formula, system, method, remark, "solute segregation energy, referenced to a substitutional site in bulk NiAl (negative values favour segregation) [eV]"
Cu substituting for Al at the Σ7 (321)[-111] symmetric tilt grain boundary in CsCl-type NiAl, "substituting for Al 0.5 Å from the boundary plane, one solute atom per 0.92 nm²", r2SCAN, not checked against measurements, -0.22